DFT results

transition-state theory on rev-vdW-DF2//r2SCAN+rVV10 gives the reaction Ru(EtCp)2 → C14H17Ru* + H* (by C-H scission; Ru(EtCp)2 = bis(ethylcyclopentadienyl)ruthenium) at a full inhibitor layer of acetic acid (bound by AcOH → C2H3O2* + ½ H2; 7.6 per nm²), less one molecule per cell, on clean (0001) surface of ruthenium (1.57 nm² supercell, gas pressure 10 Pa) (remark: not checked against measurements; with estimated vibrations) an Arrhenius activation energy referenced to the adsorbed state at 250 °C of 0.96 eV, a log10 of the surface reaction rate constant relative to the adsorbed state, k in s⁻¹, T = 250 °C of 3.6, a log10 k$_r$ (reverse reaction, k$_r$ in s⁻¹) at 250 °C of 8.5 and a lg of the reactive collision probability at the surface at 250 °C of -10.7.